| Crystal | Symmetry | System | Theory | Magnetic moment [μB/atom] |
|---|---|---|---|---|
| cerium dicarbide (CeC2) | - | (110) thin film, about 10 Å thick, with Sr for the outermost Ce | vdW-DF2 | 0.1 |
| monoclinic Ni7Cu3 (110) surface | C2/m | 10.1 Å film | r2SCAN+rVV10 | 0.5 |
| Co4Pd | P-3m1 | (10-11) surface, 8.8 Å film | DFT (r2SCAN) | 1.6 |
| hexagonal Ni7Cu2 (10-10) surface | P-62m | 5.9 Å film | DFT (r2SCAN) | 0.6 |